formula, system, method, clamped-ion contribution to the piezoelectric constant e33 [C/m2], "e33 − e33^(0), with e33^(0) the clamped-ion term [C/m2]", elastic constant C33 without internal-strain relaxation [GPa]
"Be and Zr co-doped wurtzite AlN (8.33% and 8.33% of cation sites, respectively)", "stress-free, one quasi-random Al40Be4Zr4N48 cell, single domain", r2SCAN+rVV10, -0.49, 2.38, 442